gallium monoarsenide, substitutional iridium on the gallium site (IrGa), neutral charge state | DFT (r2SCAN) (remark: rough, as its electronic state depends on the k-points; rough, as its distortion may be an artifact of one k-point) | Ir displacement from the ideal lattice site 0.20 Å